Computed values

According to HISS, interstitial hydrogen in amorphous tin zinc oxide (Sn:Zn = 1:1) (155-atom sample no. 2) (remark: a learned potential made the glass; not checked against measurements; corrected for the glass's own relaxation) has a level depth E$_{C}$ − ε(+1/-1) with each charge at its own most stable site (charge -1 limited to the hydride form) of -0.51 eV. According to HSE, interstitial hydrogen in amorphous gallium tin oxide (Ga:Sn = 1:1) (mean over sites) (remark: a learned potential made the glass; not checked against measurements; the RPA puts such levels lower in energy) has an energy below the CB edge at which the +1 and -1 charge states have equal formation energies (only the hydride counted for -1) of -1.05 eV. At the HSE level, interstitial oxygen in amorphous indium gallium oxide (In:Ga = 1:5) (at a site where it rests at charge 0 as a peroxide ion, with O bonded to Ga at 2.00 Å, Ga at 2.09 Å, and O bonded to Ga at 1.87 Å, Ga at 1.99 Å) (remark: a learned potential made the glass; not checked against measurements, and a related check on crystals missed; the RPA puts such levels lower in energy; one site in one model; includes a lasting rearrangement of the glass) shows a transition level ε(0/2-) measured down from the CBM of 1.36 eV. At the HISS level, interstitial hydrogen in amorphous indium tin oxide (In:Sn = 9:1) (153-atom sample no. 3) (remark: a learned potential made the glass; not checked against measurements) shows a level depth E$_{C}$ − ε(+1/-1) with each charge at its own most stable site (charge -1 limited to the hydride form) of -0.97 eV and an E$_{C}$ − ε(+1/-1) with each charge state at its lowest-energy site of -0.79 eV. According to HSE, a single H trapped at an O vacancy in amorphous In–W–O with an In:W cation ratio of 5:1 (mean over sites) (remark: a learned potential made the glass; not checked against measurements; the RPA puts such levels lower in energy; single trapped electrons weren't searched, and may be lower in hybrids; some of its traps are shallow in r2SCAN, and may ionise in a larger cell) has a transition level ε(1+/1-) measured down from the CBM of -0.40 eV and a thermodynamic transition level ε(+1/-1) measured downwards from the CBM, after any downhill hop in each charge state of -0.54 eV. At the HSE06 (relaxed in HSE06) level, one F atom replacing one O atom in amorphous Ga-Zn oxide (Ga:Zn atomic ratio 2:1) (at an O site originally bonded to Ga at 1.83 Å, Ga at 1.84 Å, Zn at 2.02 Å) (remark: a learned potential made the glass; not checked against measurements; one site in one model) shows a transition level ε(1+/1-) measured down from the CBM of -0.55 eV. At the HSE level, H interstitial in 3:1:2 (In:Sn:Zn) amorphous In-Sn-Zn oxide (145-atom sample no. 3) (remark: a learned potential made the glass; not checked against measurements; the RPA puts such levels lower in energy) shows a level depth E$_{C}$ − ε(+1/-1) with each charge at its own most stable site (charge -1 limited to the hydride form) of -1.27 eV and an E$_{C}$ − ε(+1/-1) with each charge state at its lowest-energy site of -0.78 eV. According to HISS, interstitial O in amorphous In2O3 (at a site where it rests at charge 0 as a peroxide ion, with O bonded to In at 2.21 Å, In at 2.42 Å, and O bonded to In at 2.25 Å, In at 2.32 Å, In at 2.56 Å) (remark: a learned potential made the glass; not checked against measurements, and a related check on crystals missed; a single hole may be bound too weakly; one site in one model) has a transition level ε(0/1-) measured down from the CBM of 1.15 eV, a transition level ε(1-/2-) measured down from the CBM of 1.48 eV, a transition level ε(0/1-) measured from the VBM of 1.68 eV and a transition level ε(1-/2-) measured from the VBM of 1.35 eV. According to HSE06 (relaxed in HSE06), H interstitial in 3:1:2 (In:Si:Zn) amorphous In-Si-Zn oxide (145-atom sample no. 1) (remark: a learned potential made the glass; not checked against measurements; the RPA puts such levels lower in energy) has a level depth E$_{C}$ − ε(+1/-1) with each charge at its own most stable site (charge -1 limited to the hydride form) of -0.96 eV and an E$_{C}$ − ε(+1/-1) with each charge state at its lowest-energy site of -0.71 eV. According to r²SCAN, interstitial H in amorphous In-Sn-Zn oxide (In:Sn:Zn = 1:1:1) (150-atom sample no. 6) (remark: a learned potential made the glass; not checked against measurements; the RPA puts such levels lower in energy) has a level depth E$_{C}$ − ε(+1/-1) with each charge at its own most stable site (charge -1 limited to the hydride form) of -1.44 eV. At the HSE06 (relaxed in HSE06) level, interstitial oxygen in amorphous InGaZnO$_{4}$ quenched at 270 K/ps (at a site where it rests at charge 0 as a peroxide ion, with O bonded to Zn at 2.01 Å, Zn at 2.05 Å, In at 2.34 Å, and O bonded to Zn at 2.06 Å, Ga at 2.14 Å) (remark: a learned potential made the glass; not checked against measurements, and a related check on crystals missed; one site in one model; a lower form of another sort isn't counted) shows a transition level ε(1-/2-) measured down from the CBM of 1.53 eV and a transition level ε(1-/2-) measured from the VBM of 0.94 eV.